Calculated properties

Compound, Symmetry, System, Method, Lowest ω_opt(Γ) (< 0 if imaginary) [cm^-1], Average κ_L at room temperature [W m-1 K-1], κ_ph(300 K) perpendicular to the c axis [W m-1 K-1], Phonon thermal conductivity along the c-axis at room temperature [W m-1 K-1], Orientation-averaged phonon thermal conductivity at room temperature for isotopically pure material [W m-1 K-1]
tetragonal Al4CN2O, I-42m, external pressure of 6 GPa, r2SCAN meta-GGA, 320.7, 122.4, 123.5, 120.1, 122.6